First-principles data

We ran r2SCAN on Sc3PtIn3Ge2 (P-62m) and found that its n(Sc 3d) per atom summed over filled states is 1.9, its centre of gravity of the occupied Sc 3d states with respect to the Fermi energy is -2.22 eV, its n(Pt 5d) per atom summed over filled states is 9.0, its centre of gravity of the occupied Pt 5d states with respect to the Fermi energy is -4.33 eV, its n(In 5s) per atom summed over filled states is 1.0 and its centre of gravity of the occupied In 5s states with respect to the Fermi energy is -7.07 eV. When Al3Fe8Nb (No. 156) is calculated with r2SCAN, the niobium electric field gradient (V_zz) is -1.10 ×10²¹ V/m², the asymmetry parameter η of the Nb EFG tensor is 0.00, the magnitude of e²qQ/h at the Nb site is 8.54 MHz and the position of the highest-frequency peak in the niobium NQR spectrum is 1.42 MHz. When VNi14Rh (Amm2) is calculated with r2SCAN, the local magnetic moment on V is -0.90 μB and the local magnetic moment on Rh is 0.45 μB. When LiAc2IrO6 (P21/c) is calculated with r2SCAN, the N(E_F) is 0.15 per eV per atom.